First-principles data

Formula, Space group, System, Method, Remark, Result
monoclinic Hg₃MgS₂Te₂, Cm, -, DFT-r2SCAN, -, volume 30.0 Å³/atom
trigonal Ag₂SrTe₂ (10-11), P-3m1, 7.1-Å-thick slab, DFT-r2SCAN, -, computed band gap 1.62 eV
cubic Br₆Rb₂Re, Fm-3m, -, PET-OMat-S (machine-learned potential), not the ground state, volume 35.3 Å³/atom
La2C2O, C2/c, -, DFT-PBEsol, -, volume 18.5 Å³/atom
orthorhombic Au₃Sb₂ (010), Pbam, 16.8-Å-thick slab, HISS+SOC, doubtful: it includes the strain energy of another functional's geometry, surface energy 0.48 J/m2
orthorhombic Al₃Au₂Hf₂IrZr, Amm2, "V_Au[0], 36-site supercell, all Δμ = 0 relative to the elemental phases", vdW-DF-C09, doubtful: it includes the strain energy of another functional's geometry, defect formation energy 3.34 eV
orthorhombic FeAl (iron monoaluminide), Imma, "(001) slab, 16.3-Å-thick slab", DFT-HSE06, "doubtful: the cells may be in different spin or electronic states, so their differences needn't come from the stated change", net moment 1.24 μB/atom
tetragonal GeO₈Zr₃, I-42m, "Mo_Ge, 1 out of 4", DFT (LDA), "doubtful: the run may have ended in a false, metastable or unconverged electronic or spin state", computed widest gap near the Fermi level 2.959 eV; computed gap between filled and empty levels 0.000 eV
layered perovskite distrontium ruthenate, I4/mmm, "Re_Ru, 1 out of 5", HISS, doubtful: the cell isn't fully relaxed, density of states within about 0.4 eV of the Fermi level 0.024 states/eV per atom; spin polarisation near the Fermi level -99.89 %; net spin moment of the cell 9 μB; largest spin moment on one atom 1.151 μB
Pb3CdSeTe3, Amm2, "(010) surface, 13.2 Å film", DFT-PBEsol, doubtful: the cell's symmetry or starting geometry may have kept it from a lower structure, surface energy 0.49 J/m2
monoclinic ClF₂NaSn, P2₁/m, -, vdW-DF3-opt2, doubtful, hole mass (harmonic mean over directions) 1.494 m_e
AgGa6Sn, P4/mmm, "neutral Sn vacancy, 32-atom cell", vdW-DF2, -, density of states within about 0.4 eV of the Fermi level 0.399 states/eV per atom
tetragonal Al₄CoIr₅, P4/mmm, -, DFT-HSE06, doubtful: it includes the strain energy of another functional's geometry, energy of formation -1.00 eV/atom
orthorhombic Co₂Cu₅Pt, Cmmm, "Mn_Co (next to 2 Co and 10 Cu), 1 out of 8", DFT-HSE06, -, density of states within about 0.4 eV of the Fermi level 0.254 states/eV per atom; spin polarisation near the Fermi level -16.26 %; net spin moment of the cell 19.2 μB; largest spin moment on one atom 4.352 μB
orthorhombic Ba₂BiCaNa₃Sb₂, Amm2, -, TASK, -, hole mass (harmonic mean over directions) 0.459 m_e
ZrVS4, Pc, "(010) surface, 18.1 Å film", HSE03, -, electron affinity 5.30 eV
rhombohedral Hf₂MgPt₄Zn (10-10), R-3m, 6.5-Å-thick slab, DFT-PBEsol, -, work function 4.00 eV
monoclinic As₃Ga₅NP, Cm, -, SG4, doubtful: it includes the strain energy of another functional's geometry, energy of formation -0.23 eV/atom
tetragonal Cu₄La₅Zn (110), P4/mmm, 5.1-Å-thick slab, DFT-PBEsol, -, computed band gap 0.00 eV
TiNb5Ge3, R3, -, DFT-r2SCAN, -, volume 18.2 Å³/atom
CdZn2SeTe2, I-4m2, "(100) surface, 6.4 Å film", PBEsol+D3, -, surface energy 0.53 J/m2
monoclinic CaGe₂O₇Ti, C2, "N_O (site 2 of 4), 1 out of 21", DFT-r2SCAN, -, substitution energy 4.73 eV
triclinic Mo₆Nb₃Si₄V₃, P1, -, PET-MAD-S 1.6 (machine-learned potential), -, transverse speed of sound in a polycrystal 3.935 km/s; elastic Debye temperature 531.6 K
Sc4S, R-3m, -, DFT-PBEsol, -, energy of formation -0.74 eV/atom
monoclinic Au₉Ti (010), C2/m, 6.0-Å-thick slab, HSEsol, doubtful: it includes the strain energy of another functional's geometry, surface energy 1.43 J/m2
ZnTiO3, Cmc21, "(110) surface, 11.8 Å film", DFT-r2SCAN, -, ionization energy 7.33 eV
hexagonal Ca₂Ni₁₂P₇, P-6, "Sr_Ca (15-fold site), 1 out of 4", r2SCAN+SOC, -, substitution energy 0.82 eV
HfPtAl, P-62m, "Co substituting for Pt (next to 3 Al and 6 Hf), 1 in 9", rMS-RPBEl, doubtful: it includes the strain energy of another functional's geometry, substitution energy 1.61 eV
monoclinic In₄LaPd, P2₁/m, "Cd_In (6-fold site), 1 out of 16", r2SCAN+D3(BJ), -, density of states within about 0.4 eV of the Fermi level 0.330 states/eV per atom
tetragonal InPtRh₂ (100), I4/mmm, 8.0-Å-thick slab, MS-B86bl, -, work function 4.77 eV
tetragonal CaPtRuSi₂, I-4m2, "Ga_Si, 1 out of 10", optB88-vdW, doubtful: it includes the strain energy of another functional's geometry, substitution energy 0.46 eV
tetragonal Cu₄PdZn₅ (110), P4/mmm, 6.3-Å-thick slab, DFT-r2SCAN, "doubtful: the cells may differ in a second way, such as a distortion that only some of them made, so their differences needn't come from the stated change", distance between the film's outermost nuclei 4.355 Å